Simulation summary

crystal  method  remark  result
CoAl (110) on V₂C (111)  r2SCAN+rVV10  -  work of separation 3.44 J m⁻²; adhesion energy W_ad (capped at twice the metal's surface energy) 3.44 J m⁻²; wetting angle 73.2 deg; interlayer distance at the interface 1.59 Å
cubic RuAl (111)/cubic ZnS (111)A interface, fit 3  r2SCAN+rVV10  this method failed a lab check: work of separation  work of separation 2.11 J m⁻²
hexagonal WC (10-10)/tetragonal CuAl₂ (101) interface, fit 3  r2SCAN+rVV10  -  work of separation 3.52 J m⁻²; smallest cross-interface atomic separation 1.97 Å; work function difference (WC minus CuAl₂) 0.688 eV
stannite-type Ag₂ZnSnS₄ (001)/cubic LaAlO₃ (100) interface  r2SCAN+rVV10  -  work of separation 0.900 J m⁻²; smallest cross-interface atomic separation 2.41 Å; interfacial dipole energy -0.115 eV
rhombohedral MgCN₂ (01-12)/rhombohedral InGaZnO₄ (11-20) interface  r2SCAN+rVV10  -  work of separation 0.848 J m⁻²; smallest cross-interface atomic separation 2.05 Å; interfacial dipole energy -0.355 eV
cubic Na₂Se (111)/hexagonal MoTe₂ (0001) interface  r2SCAN+rVV10  -  work of separation 0.259 J m⁻²; smallest cross-interface atomic separation 3.18 Å; interfacial dipole energy -0.615 eV
cubic MgS (100)/tetragonal AlInP₂ (100) [zincblende (110)] interface, fit 2  r2SCAN+rVV10  -  work of separation 0.414 J m⁻²; smallest cross-interface atomic separation 2.37 Å; interfacial dipole energy -1.54 eV
trigonal MgO₂H₂ (0001)/cubic NaF (100) interface  r2SCAN+rVV10  -  work of separation 0.443 J m⁻²; smallest cross-interface atomic separation 1.73 Å; interfacial dipole energy -0.883 eV